Computed values

Task: estimate the DFT (r2SCAN) result for Ba3CuGa3 (C2/m, No. 12).
Answer: main component Vzz of the EFG tensor at Cu 3.43 ×10²¹ V/m², Cu-site field-gradient asymmetry parameter 0.84, absolute value of the nuclear quadrupole coupling constant of copper 18.3 MHz and highest NQR transition frequency for Cu 10.1 MHz